Computed values

* amorphous-phase InGaZnO4, O atom (bonded to 1 In, 1 Ga and 2 Zn; 3.02 Å from the defect) at an O vacancy holding one H (charge +1; as H on metal; the missing O was bonded to 3 In; nearest metals In at 2.0 Å, In at 2.1 Å, In at 2.3 Å, Zn at 3.1 Å and In at 3.1 Å): LAK on r2SCAN geometries (remark: such values missed their lab check; a learned potential made the glass) quadrupole coupling C_Q of ¹⁷O -1.64 MHz